Simulation summary

1. MoP (P-6m2), dissolved Mn, rich limits set by the pure elements or spontaneous vacancies, ignoring other compounds: r²SCAN (remark: not checked against measurements) equilibrium activation energy of diffusion as an interstitial, from its most stable site (Mo-rich) 4.35 eV, equilibrium activation energy of diffusion as an interstitial, from its most stable site (P-rich) 5.76 eV
2. Ta4N5 (I4/m, #87), tin impurity atoms dissolved, rich limits set by the pure elements or spontaneous vacancies, ignoring other compounds: RPBE on r2SCAN geometries (remark: not checked against measurements) equilibrium activation energy of diffusion as an interstitial, from its most stable site (Ta-rich) 5.22 eV, equilibrium activation energy of diffusion as an interstitial, from its most stable site (N-rich) 6.78 eV
3. zirconium disilicide (ZrSi2) (Cmcm, #63), antimony impurity atoms dissolved, rich limits set by the pure elements or spontaneous vacancies, ignoring other compounds: r²SCAN (remark: not checked against measurements) equilibrium activation energy of diffusion as an interstitial, from its most stable site (Zr-rich) 6.36 eV, equilibrium activation energy of diffusion as an interstitial, from its most stable site (Si-rich) 5.57 eV
4. hafnium nitride (HfN) (Fm-3m, #225), palladium impurity atoms dissolved, rich limits set by the pure elements or spontaneous vacancies, ignoring other compounds: r²SCAN (remark: not checked against measurements) equilibrium activation energy of diffusion as an interstitial, from its most stable site (Hf-rich) 6.71 eV, equilibrium activation energy of diffusion as an interstitial, from its most stable site (N-rich) 7.60 eV